HSE06+D3(BJ) gives HgF (Fm-3m) a calculated E<sub>g</sub> of 0.0 eV.
SG4 predicts that W<sub>3</sub>Sn (Pm-3n) has a DOS within ~0.2 eV of E<sub>F</sub> of 0.534 states/eV per atom.
GLLB-SC gives BeCdHgSe<sub>3</sub> (P3m1) (-0.5% biaxial strain in the (0001) plane) an electron effective mass of 0.09 m_0.
LAK gives Hg2ZnSb2 (P3m1) (+1% biaxial strain in the (0001) plane, other dimensions held) a DOS within ~0.2 eV of E<sub>F</sub> of 0.405 states/eV per atom.